Calculated properties

Crystal	Symmetry	System	Theory	Remark	Result
pyrochlore Y2Ge2O7	Fd-3m	Mg on Y's site	hybrid DFT (HSE06)	further charges may be stable	(+1/0) thermodynamic transition level above the valence band edge 0.15 eV; (+1/0) thermodynamic transition level below the conduction band edge 5.04 eV; (0/-1) thermodynamic transition level above the valence band edge 0.77 eV; (0/-1) thermodynamic transition level below the conduction band edge 4.41 eV
AgGaTe3Zn	Cm	Ga-on-Zn antisite defect	r2SCAN+rVV10 with HSE06 band edges	-	(+1/0) thermodynamic transition level above the valence band edge 0.96 eV; (+1/0) thermodynamic transition level below the conduction band edge 0.01 eV
fresnoite (Ba2O8Si2Ti)	-	substitutional K impurity at the Ba site	r2SCAN with HSE06 band edges	further charges may be stable	(0/-1) thermodynamic transition level above the valence band edge 1.44 eV; (0/-1) thermodynamic transition level below the conduction band edge 4.41 eV
K4Na2O15Si6	C2/c	H interstitial	hybrid DFT (HSE06)	-	(+1/-1) thermodynamic transition level above the valence band edge 4.49 eV; (+1/-1) thermodynamic transition level below the conduction band edge 1.50 eV
BiFS2Sr	P4/nmm	substitutional La impurity at the Sr site	r2SCAN+rVV10 with HSE06 band edges	further charges may be stable; By its imaginary polar vibration the perfect crystal would distort at 0 K, and these numbers are for the undistorted form; Its formation energy is below zero at every Fermi level, so either the crystal takes up this defect in bulk, or a competing phase that would limit it isn't listed	(+1/0) thermodynamic transition level above the valence band edge 1.22 eV; (+1/0) thermodynamic transition level below the conduction band edge 0.00 eV
zinc-blende AlP	F-43m	C on P's site	hybrid DFT (HSE06)	-	(0/-1) thermodynamic transition level above the valence band edge 0.14 eV; (0/-1) thermodynamic transition level below the conduction band edge 2.15 eV
cubic O3Sc2	-	W interstitial	DD-RSH-CAM	further charges may be stable	(+3/+2) thermodynamic transition level above the valence band edge 3.89 eV; (+3/+2) thermodynamic transition level below the conduction band edge 3.40 eV; (+2/+1) thermodynamic transition level above the valence band edge 4.14 eV; (+2/+1) thermodynamic transition level below the conduction band edge 3.15 eV; (+1/0) thermodynamic transition level above the valence band edge 5.32 eV; (+1/0) thermodynamic transition level below the conduction band edge 1.96 eV
Mo2O9Zn3	P2_1/m	Zn vacancy, 2e Wyckoff site, (x, y, z) = (0.1, 0.25, 0.76)	r2SCAN with HSE06 band edges	-	(+2/+1) thermodynamic transition level above the valence band edge 0.05 eV; (+2/+1) thermodynamic transition level below the conduction band edge 4.44 eV; (-1/-2) thermodynamic transition level above the valence band edge 1.75 eV; (-1/-2) thermodynamic transition level below the conduction band edge 2.75 eV
BeCdP4Si2	I-4	Si vacancy, Wyckoff 2b, (x, y, z) = (0, 0, 0.5)	r2SCAN with HSE06 band edges	-	(+2/0) thermodynamic transition level above the valence band edge 0.37 eV; (+2/0) thermodynamic transition level below the conduction band edge 1.69 eV
N2SeZr2	P6_3/mmc	substitutional S impurity at the N site	hybrid DFT (HSE06)	-	(+1/0) thermodynamic transition level above the valence band edge 1.14 eV; (+1/0) thermodynamic transition level below the conduction band edge 0.01 eV
GaS	P-6m2	substitutional N impurity at the S site, crystallographic position 2i, (x, y, z) = (2/3, 1/3, 0.15)	hybrid DFT (HSE06)	-	(0/-1) thermodynamic transition level above the valence band edge 0.59 eV; (0/-1) thermodynamic transition level below the conduction band edge 1.81 eV
baddeleyite-type HfO2	-	Sn–Y complex (Sn_Hf–Y_Hf)	hybrid DFT (HSE06)	-	(+1/0) thermodynamic transition level above the valence band edge 0.24 eV; (+1/0) thermodynamic transition level below the conduction band edge 5.44 eV; (0/-1) thermodynamic transition level above the valence band edge 0.63 eV; (0/-1) thermodynamic transition level below the conduction band edge 5.06 eV; (-1/-3) thermodynamic transition level above the valence band edge 4.76 eV; (-1/-3) thermodynamic transition level below the conduction band edge 0.92 eV
HfO4Zr	Pc	F–Si complex (F_O–Si_Hf), ordered alloy phase	PBE0	some electrons of F_O–Si_Hf(-2) may be the host's own; some electrons of F_O–Si_Hf(-3) may be the host's own	(-2/-3) thermodynamic transition level above the valence band edge 5.78 eV
O6RhSr2Ta	I4/m	native O interstitial	hybrid DFT (HSE06)	further charges may be stable	(0/-2) thermodynamic transition level above the valence band edge 1.82 eV; (0/-2) thermodynamic transition level below the conduction band edge 1.20 eV
Cu2ZnSiTeS3	Cm	Pm on Cu's site	hybrid DFT (HSE06)	further charges may be stable; 4f levels left out	(+2/+1) thermodynamic transition level above the valence band edge 1.03 eV; (+2/+1) thermodynamic transition level below the conduction band edge 0.82 eV; (+1/0) thermodynamic transition level above the valence band edge 1.59 eV; (+1/0) thermodynamic transition level below the conduction band edge 0.26 eV
antifluorite Cl6K2Pt	-	substitutional S impurity at the Cl site	hybrid DFT (HSE06)	-	(+1/0) thermodynamic transition level above the valence band edge 1.01 eV; (+1/0) thermodynamic transition level below the conduction band edge 2.06 eV; (0/-1) thermodynamic transition level above the valence band edge 2.80 eV; (0/-1) thermodynamic transition level below the conduction band edge 0.27 eV